Calculated properties

* In3AlGa2P3As3 (P31m, No. 157), P31m site ordering, fraction of unlike pairs = 33%: MACE-MPA-0+D3(BJ) (machine-learned potential) cell volume per atom 24 Å³ per atom